RPBE//rev-vdW-DF2 run on C2H4 + O → CH2CH + OH reaction with all species adsorbed on Ru(10-11) (remark: not checked against measurements) finished: reaction energy (each species adsorbed separately) = 0.36 eV
r2SCAN+rVV10//rev-vdW-DF2 run on reaction MoO2(acac)2* + H* → MoO2(acac)* + Hacac* on Mo(110), Hacac: acetylacetone (enol), acac: acetylacetonate (remark: this method puts whole depositions too far uphill) finished: reaction energy (each species adsorbed separately) = -0.42 eV